acetic acid adsorbed on bare α-Al2O3(1-102), coverage 0.82 per nm², intact by r2SCAN+rVV10 (remark: at best metastable, as a reacted form is lower in r2SCAN+rVV10) => shortest bond from adsorbate O to surface Al 1.85 Å, shortest bond from adsorbate C to surface O 1.51 Å, largest change in d(C–O) from the free to the adsorbed molecule 0.196 Å, largest change in d(O–H) from the free to the adsorbed molecule 0.007 Å, largest adsorption-induced change in C-C bond length 0.006 Å
CH3O adsorbed on Al/Ru-terminated RuAl(110) by rev-vdW-DF2 => shortest O–Al bond length between adsorbate and surface 1.97 Å, shortest O–Ru bond length between adsorbate and surface 2.34 Å, intra-adsorbate C–H bond length 1.10 Å, intra-adsorbate C–O bond length 1.45 Å